* the reaction SiCl2N(C(CH3)(NCH3))(CH3)* → SiClN(C(CH3)(NCH3))(CH3)* + Cl* on Co/Si-terminated CoSi(100): rev-vdW-DF2 (remark: this method missed its lab check) activation energy (Ea) relative to the adsorbed reactant state 0.71 eV
* the aqueous equilibrium C8H5O4⁻ ⇌ C8H4O4²⁻ + H⁺, ligand, in any protonation state: phthalate: PBE0-D3(BJ)/SMD//B3LYP-D4 with no outer waters and a literature proton hydration energy (remark: the same calculation in ωB97M-V/SMD missed its lab check; the method's mean absolute error on like measurements is 3.8 log units) acid dissociation constant (pKa) at 25 °C 8.1
* removal of one chlorine atom from an isolated RhFCl molecule to leave RhF: CCSD(T)//ωB97X-D3(BJ) (remark: not checked against measurements) D_0 3.56 eV
* [Ca(HPO₄)(H₂O)₇](aq), dodecahedral, singlet, ligand bound by 1 phosphoryl O, protonated at phosphoryl O; ligand, in any protonation state: phosphate: B3LYP-D4/C-PCM with no outer waters bond length from Ca to the ligand's phosphoryl O 2.406 Å, shortest Ca–OH2 bond length 2.429 Å, maximum Ca–O(water) bond length 2.602 Å
* m-hafnium(IV) oxide, interstitial Cu, spin state with total moment 1 μB for defect charge 0 and 0 μB for defect charge -1: HSE06 + one-dimensional multiphonon theory (remark: one charge is never the lowest (negative U); from an extrapolated curve; such values missed their lab check badly, and real capture can be far faster) direct multiphonon-emission cross section for conduction-band electron capture at 300 K, q = 0 2.6e-14 cm², direct multiphonon-emission cross section for conduction-band electron capture at 150 K, q = 0 4.1e-14 cm², direct multiphonon-emission cross section for conduction-band electron capture at 450 K, q = 0 1.9e-14 cm², electron capture coefficient Cn at 300 K by direct multiphonon capture, initial charge state 0 2.5e-07 cm³/s, thermal activation energy of σn near 300 K, electron capture at q = 0 -0.02 eV
* Zn/Nb co-substituted wurtzite GaN with cation-site fractions of 8.33% Zn and 4.17% Nb, stress-free, one Ga₄₂Zn₄Nb₂N₄₈ SQS, homogeneous ferroelectric reversal along the path through the layered-hexagonal nonpolar reference: r2SCAN (remark: not checked against measurements) ferroelectric switching energy barrier 418.8 meV per formula unit, energy of the polarization-reversed state with respect to the starting state, for a fixed dopant arrangement 2.6 meV per formula unit, Ps = ΔP/2 along the c axis 131.5 μC/cm²
* F on O's site in amorphous In-Ga oxide (In:Ga = 3:1), at an O site originally bonded to In at 2.14 Å, In at 2.19 Å, In at 2.28 Å: HISS (remark: a learned potential made the glass; not checked against measurements; one site in one model) transition level (+/-) below Ec -1.54 eV
* wurtzite GaN (P63mc), Al on Ga's site next to a vacancy of Ga, charge -3, atom: Ga with 4 N at 1.85 to 1.99 Å, 3.1 Å from the defect: HSE06 ΔSCF on r2SCAN geometries (remark: such values missed their lab check, which had only other elements) Ga 2p core-level shift relative to the perfect crystal -1.44 eV
* gaseous GeMe3Cl: PBE0-D3(BJ) dipole moment 2.94 D, orbital energy of the HOMO -8.10 eV, computed E_gap (HOMO-LUMO) 7.72 eV, zero-point vibrational energy 292.4 kJ mol⁻¹, standard molar entropy at 298 K 381 J/(mol K), harmonic wavenumber of the strongest infrared band 850 cm^-1
* m-zirconium(IV) oxide, Al at the Zr position neighboring F at the O position, charge 0, on the O site with 3 Zr at 2.05 to 2.16 Å, atom: Zr with 6 O at 2.04 to 2.25 Å and 1 F at 2.20 Å, 2.2 Å from the defect: r2SCAN ΔSCF (remark: such values missed their lab check, which had only other elements) Zr 3d core-level shift relative to the perfect crystal 0.29 eV, initial-state term of ΔEB(Zr 3d) (defective minus perfect crystal) 0.26 eV, final-state term of the Zr 3d CLS (referenced to the defect-free bulk) 0.03 eV
* gaseous Ru(MeCp)(dmpd)⁻, rearranged, anion of: (2,4-dimethylpentadienyl)(methylcyclopentadienyl)ruthenium: ωB97M-V//ωB97X-D3(BJ) (remark: the ion is at best metastable) ground-state 2S + 1 value 2
* third transition state in the aqueous cleavage of the Ti-O bond of Ti(OH)3-OTi(OH)3 (a cluster model of TiO2) by H2O2 (keeping its O-O bond), 3 further explicit waters, etchant at 1 mol/L, a path on which the metal first binds the new group; at this point: Ti-O forms and H transfer: ωB97M-V/SMD//B3LYP-D4 bond order (Wiberg) of the Ti–O linkage to the departing fragment 0.70, intrinsic atomic orbital (IAO) charge on the Ti center 1.47 e, IAO atomic charge on the departing O atom -0.77 e, WBI of the forming Ti–O bond 0.50